Calculated properties

According to DFT (r2SCAN), Hf4BiAsP2 [P-6m2] has a formation energy per atom of -1.13 eV per atom. At the r2SCAN+rVV10 level, cubic Bi5Se8 [No. 216] (remark: metallic, and in good metals electrons carry most of the heat) shows a bulk modulus divided by modulus of rigidity of 7.12, a longitudinal wave speed c_L of 2.39 km/s, a transverse sound velocity of 0.82 km/s, an average acoustic velocity of 0.93 km/s, a Debye temperature θ_D of 87 K and an amorphous limit of the lattice thermal conductivity of 0.22 W/m·K. According to DFT (r2SCAN), tetragonal Pt12CuSn3 [No. 123] has an average net Bader charge per Pt atom of -0.35 e, an average net Bader charge per Cu atom of 0.48 e and an average net Bader charge per Sn atom of 1.25 e. At the DFT (r2SCAN) level, orthorhombic IrCu2Zn8 [No. 71] shows a Drude plasma energy ħΩ_p of 5.59 eV, a root-mean-square Fermi velocity of 8.18 ×10⁵ m/s, a ρ_0λ product of 13.5 ×10⁻¹⁶ Ω m², a minimum unscreened plasma frequency of 4.40 eV, a maximum plasma frequency of 6.51 eV and a product of bulk resistivity and mean free path (ρ_0λ) along the optimal axis of 10.9 ×10⁻¹⁶ Ω m².